Calculated properties

Formula	Symmetry	System	Functional	Remark	Result
Cu2Al3	P-3m1	(0001) surface, 5.0 Å film	PW91	doubtful: it includes the strain energy of another functional's geometry	E_surf 1.10 J m-2
YCd4SbO4	P4/mmm	-	MACE-MPA-0 (machine-learned potential)	-	mean atomic volume 18.7 Å^3/atom
ordered Sn0.875Si0.125	I-42m	-	PET-OMAD-S (machine-learned potential)	-	ΔH_f 0.06 eV per atom
Si4C3Ge	P-4m2	neutral interstitial fluorine atom, 32-atom supercell, elemental reference states	r²SCAN	-	formation enthalpy -1.79 eV